With DFT (r2SCAN), we obtain for a Zn atom (bonded to 4 O at 1.90 to 2.17 Å) in amorphous InGaZnO4 (cooled at 3 K/ps) (defect-free, quenched sample 5) (remark: such values missed their lab check; a learned potential made the glass) a quadrupole coupling C_Q of ⁶⁷Zn of 27.1 MHz and a field-gradient asymmetry η of 0.52.